| Crystal | Space group | Functional | Result |
|---|---|---|---|
| Ga5Zn6 | C2/m | r2SCAN meta-GGA | plasma energy 7.18 eV; root mean square (RMS) electron velocity on the Fermi surface 10.6 ×10⁵ m/s; λ × ρ0 10.9 ×10⁻¹⁶ Ω m²; ħω_p,min 6.25 eV; max. plasma freq. 8.36 eV; ρλ along the most favorable axis 8.61 ×10⁻¹⁶ Ω m² |
| In3PtSr3Ge2 | P-62m | r2SCAN meta-GGA | plasma energy 2.86 eV; root mean square (RMS) electron velocity on the Fermi surface 4.89 ×10⁵ m/s; λ × ρ0 32.4 ×10⁻¹⁶ Ω m²; ħω_p,min 2.47 eV; max. plasma freq. 3.03 eV; ρλ along the most favorable axis 29.4 ×10⁻¹⁶ Ω m² |
| IrRh3La2 | R-3m | r2SCAN meta-GGA | plasma energy 3.45 eV; root mean square (RMS) electron velocity on the Fermi surface 4.63 ×10⁵ m/s; λ × ρ0 19.7 ×10⁻¹⁶ Ω m²; ħω_p,min 3.41 eV; max. plasma freq. 3.53 eV; ρλ along the most favorable axis 19.0 ×10⁻¹⁶ Ω m² |
| In6Ir4Ba | I-42m | r2SCAN meta-GGA | plasma energy 2.08 eV; root mean square (RMS) electron velocity on the Fermi surface 2.45 ×10⁵ m/s; λ × ρ0 30.8 ×10⁻¹⁶ Ω m²; ħω_p,min 1.97 eV; max. plasma freq. 2.29 eV; ρλ along the most favorable axis 25.5 ×10⁻¹⁶ Ω m² |
| Mg2YLa6 | Fmmm | r2SCAN meta-GGA | plasma energy 2.54 eV; root mean square (RMS) electron velocity on the Fermi surface 2.59 ×10⁵ m/s; λ × ρ0 21.5 ×10⁻¹⁶ Ω m²; ħω_p,min 2.48 eV; max. plasma freq. 2.60 eV; ρλ along the most favorable axis 20.2 ×10⁻¹⁶ Ω m² |
| Cu2K3Br2Cl5 | I4/mmm | r2SCAN+U+rVV10 | plasma energy 1.92 eV; root mean square (RMS) electron velocity on the Fermi surface 4.49 ×10⁵ m/s; λ × ρ0 62.5 ×10⁻¹⁶ Ω m²; ħω_p,min 0.12 eV; max. plasma freq. 2.35 eV; ρλ along the most favorable axis 41.7 ×10⁻¹⁶ Ω m² |
| Zr4AsN2S | P-6m2 | r2SCAN meta-GGA | plasma energy 4.30 eV; root mean square (RMS) electron velocity on the Fermi surface 5.04 ×10⁵ m/s; λ × ρ0 15.1 ×10⁻¹⁶ Ω m²; ħω_p,min 3.35 eV; max. plasma freq. 4.71 eV; ρλ along the most favorable axis 12.5 ×10⁻¹⁶ Ω m² |
| AuFe4V | F-43m | r2SCAN meta-GGA | plasma energy 4.05 eV; root mean square (RMS) electron velocity on the Fermi surface 3.44 ×10⁵ m/s; λ × ρ0 12.5 ×10⁻¹⁶ Ω m²; degree of spin polarization of the current 24 % |
| Ag2Au7Ge2 | Immm | r2SCAN meta-GGA | plasma energy 5.59 eV; root mean square (RMS) electron velocity on the Fermi surface 8.60 ×10⁵ m/s; λ × ρ0 14.3 ×10⁻¹⁶ Ω m²; ħω_p,min 5.56 eV; max. plasma freq. 5.65 eV; ρλ along the most favorable axis 14.1 ×10⁻¹⁶ Ω m² |
| Mg2Pd2In | Immm | r2SCAN meta-GGA | plasma energy 6.38 eV; root mean square (RMS) electron velocity on the Fermi surface 9.30 ×10⁵ m/s; λ × ρ0 12.1 ×10⁻¹⁶ Ω m²; ħω_p,min 4.87 eV; max. plasma freq. 7.84 eV; ρλ along the most favorable axis 8.46 ×10⁻¹⁶ Ω m² |
| Ru2W | C2/m | r2SCAN meta-GGA | plasma energy 5.43 eV; root mean square (RMS) electron velocity on the Fermi surface 4.85 ×10⁵ m/s; λ × ρ0 8.64 ×10⁻¹⁶ Ω m²; ħω_p,min 4.47 eV; max. plasma freq. 6.64 eV; ρλ along the most favorable axis 6.01 ×10⁻¹⁶ Ω m² |
| InRh2Y6 | Immm | r2SCAN meta-GGA | plasma energy 1.50 eV; root mean square (RMS) electron velocity on the Fermi surface 1.79 ×10⁵ m/s; λ × ρ0 43.2 ×10⁻¹⁶ Ω m²; ħω_p,min 1.30 eV; max. plasma freq. 1.75 eV; ρλ along the most favorable axis 31.2 ×10⁻¹⁶ Ω m² |
| Ag4Sb3S8 | R-3m | r2SCAN meta-GGA | plasma energy 2.44 eV; root mean square (RMS) electron velocity on the Fermi surface 2.64 ×10⁵ m/s; λ × ρ0 23.2 ×10⁻¹⁶ Ω m²; ħω_p,min 2.28 eV; max. plasma freq. 2.52 eV; ρλ along the most favorable axis 21.8 ×10⁻¹⁶ Ω m² |
| IrTaTi4 | C2/m | r2SCAN meta-GGA | plasma energy 3.32 eV; root mean square (RMS) electron velocity on the Fermi surface 2.50 ×10⁵ m/s; λ × ρ0 11.9 ×10⁻¹⁶ Ω m²; ħω_p,min 2.98 eV; max. plasma freq. 3.57 eV; ρλ along the most favorable axis 10.7 ×10⁻¹⁶ Ω m² |
| Bi6Rh7La4 | Im-3m | r2SCAN meta-GGA | plasma energy 2.44 eV; root mean square (RMS) electron velocity on the Fermi surface 3.02 ×10⁵ m/s; λ × ρ0 25.7 ×10⁻¹⁶ Ω m² |
| RhTiBaP2 | I-4m2 | r2SCAN meta-GGA | plasma energy 2.79 eV; root mean square (RMS) electron velocity on the Fermi surface 3.95 ×10⁵ m/s; λ × ρ0 25.5 ×10⁻¹⁶ Ω m²; ħω_p,min 1.36 eV; max. plasma freq. 3.28 eV; ρλ along the most favorable axis 18.6 ×10⁻¹⁶ Ω m² |
| CsRbAu2Hg2 | P-3m1 | r2SCAN meta-GGA | plasma energy 3.81 eV; root mean square (RMS) electron velocity on the Fermi surface 8.57 ×10⁵ m/s; λ × ρ0 30.5 ×10⁻¹⁶ Ω m²; ħω_p,min 2.52 eV; max. plasma freq. 4.31 eV; ρλ along the most favorable axis 25.0 ×10⁻¹⁶ Ω m² |
| Ca4Sr5 | I4/mmm | r2SCAN meta-GGA | plasma energy 2.94 eV; root mean square (RMS) electron velocity on the Fermi surface 3.53 ×10⁵ m/s; λ × ρ0 22.6 ×10⁻¹⁶ Ω m²; ħω_p,min 2.80 eV; max. plasma freq. 3.19 eV; ρλ along the most favorable axis 20.3 ×10⁻¹⁶ Ω m² |
| Cu5Pt6Rh | Immm | r2SCAN meta-GGA | plasma energy 3.48 eV; root mean square (RMS) electron velocity on the Fermi surface 2.60 ×10⁵ m/s; λ × ρ0 12.7 ×10⁻¹⁶ Ω m²; ħω_p,min 3.36 eV; max. plasma freq. 3.69 eV; ρλ along the most favorable axis 11.4 ×10⁻¹⁶ Ω m² |
| MnP-type PtGe | Pnma | r2SCAN meta-GGA | plasma energy 4.51 eV; root mean square (RMS) electron velocity on the Fermi surface 7.34 ×10⁵ m/s; λ × ρ0 18.6 ×10⁻¹⁶ Ω m²; ħω_p,min 4.23 eV; max. plasma freq. 4.90 eV; ρλ along the most favorable axis 16.5 ×10⁻¹⁶ Ω m² |
| Al3GaRh2Sc2 | Cm | r2SCAN meta-GGA | plasma energy 4.49 eV; root mean square (RMS) electron velocity on the Fermi surface 4.71 ×10⁵ m/s; λ × ρ0 12.1 ×10⁻¹⁶ Ω m²; ħω_p,min 4.28 eV; max. plasma freq. 4.79 eV; ρλ along the most favorable axis 11.0 ×10⁻¹⁶ Ω m² |
| In3Ga4 | I4/mmm | r2SCAN meta-GGA | plasma energy 9.76 eV; root mean square (RMS) electron velocity on the Fermi surface 14.1 ×10⁵ m/s; λ × ρ0 7.65 ×10⁻¹⁶ Ω m²; ħω_p,min 8.37 eV; max. plasma freq. 10.38 eV; ρλ along the most favorable axis 6.84 ×10⁻¹⁶ Ω m² |
| Cr2MnSbO8 | Cmmm | r2SCAN+U | plasma energy 1.05 eV; root mean square (RMS) electron velocity on the Fermi surface 1.69 ×10⁵ m/s; λ × ρ0 82.0 ×10⁻¹⁶ Ω m²; ħω_p,min 0.64 eV; max. plasma freq. 1.34 eV; ρλ along the most favorable axis 51.1 ×10⁻¹⁶ Ω m² |
| GaPd12Mn3 | P4/mmm | r2SCAN meta-GGA | plasma energy 4.75 eV; root mean square (RMS) electron velocity on the Fermi surface 3.80 ×10⁵ m/s; λ × ρ0 9.99 ×10⁻¹⁶ Ω m²; ħω_p,min 4.49 eV; max. plasma freq. 4.88 eV; ρλ along the most favorable axis 9.43 ×10⁻¹⁶ Ω m² |